Simulation summary

Ca2NF (R-3m)
functional: AFQMC on cohesion (with the RPA's size correction)
E_coh (AFQMC): 4.499 eV atom⁻¹
fraction of the cohesive energy due to electron correlation: 37 %

SrTe2 (I4/mcm)
functional: AFQMC on cohesion (with the RPA's size correction)
E_coh (AFQMC): 3.466 eV atom⁻¹
fraction of the cohesive energy due to electron correlation: 41 %